Calculated properties

GGA-PBEsol predicts that Ta2GeSn [P3m1, No. 156] has a lowest optical phonon at the zone centre (negative if imaginary) of 108.7 cm⁻¹.